formula, space group, theory, result
SnSc2ZnO6, R3, DFT (PBEsol), θD^el 513.5 K
MoNaF6, Fm-3m, r2SCAN+rVV10, magnetization M 0.12 μB/atom
Fe9Al2Zn, P-3m1, PET-OMat-S (machine-learned potential), ΔHf -0.13 eV per atom
B2NAs, Cm, DFT (PBEsol), atomic volume 10.1 Å³ per atom